Simulation summary

Within r2SCAN+rVV10, the (001) surface of KCu3Te2 (C2/m) is found to have an ionization potential of 1.85 eV.